glassy Na2Si2O5, reaction Na-O + H2 → Na-H + H-O of one molecule with one Na-O bond, at one 2.23 Å bond picked as typical, with the attacked Na bonded to 5 O, and the leaving O to 1 Si and 3 Na at angles of 97°, 97° and 134° to the bond | transition-state theory on r2SCAN+rVV10 (remark: not checked against measurements; a learned potential made the glass; other bonds change too; the attacked bond doesn't fully break; no tunnelling or back reaction) | log10 of the frequency factor in s⁻¹ at 25 °C, zero-point term included 12.4 | log10 of the frequency factor in s⁻¹ at 400 °C, zero-point term included 12.4 | log10 of the frequency factor in s⁻¹ at 900 °C, zero-point term included 12.4
Ru (space group No. 194), ordered alloy formed by replacing 1 out of every 16 Ru atoms with Sb, neutral Ru15Sb cell of symmetry P-6m2, in tension along [0001], other stresses relaxed | r²SCAN (remark: run without spin, though a magnetic state lies lower at the highest stress) | tensile stress (true) at 1% extension 4.82 GPa | tensile stress (true) at 2.5% extension 11.5 GPa | tensile stress (true) at 5% extension 21.2 GPa | tensile stress (true) at 7.5% extension 28.7 GPa | tensile stress (true) at 8.8% extension 31.3 GPa | tensile stress (true) at 10% extension 33.1 GPa